Calculations on trigonal Ga6P2As3Sb [P3m1] with hybrid DFT (HSE06) yield a calculated E_gap of 0.4 eV.
With hybrid DFT (HSE06), we obtain for tetragonal Al2AsBi [I-42d] (keeping the Ga2AsBi lattice) a calculated minimum direct energy gap of 1.354 eV.
Calculations on trigonal TiSi2O6 [P-31m] with PBEsol+DMFT yield a calculated E_gap of 3.8 eV.
Calculations on tetragonal rubidium potassium magnesium antimonide RbKMg2Sb2 [P4mm] with vdW-DF2 yield an average volume per atom of 35 Å³/atom.